## tetragonal ordered Sn0.1Ge0.3Si0.6 (No. 119), -2% uniaxial strain along [110]
PET-MAD-S 1.6 (machine-learned potential) results
V/N: 22 Å³/atom

## InZr2C MAX phase
AM05 results
remark: doubtful: it includes the strain energy of another functional's geometry
formation energy per atom: -0.8 eV/atom

## GaAl3N4 (Amm2), +1% uniaxial strain along [100]
PET-MAD-S 1.6+D3(BJ) (machine-learned potential) results
V/N: 11 Å³/atom

## cubic AlCa2AsO6 (No. 225)
r²SCAN results
V/N: 10 Å³/atom